Computed values

## alpha-thorium dicarbide(10-1) slab (C2/c)
RPBE results
RPBE dissociative adsorption energy of H2 (adjacent fragments): 0.61 eV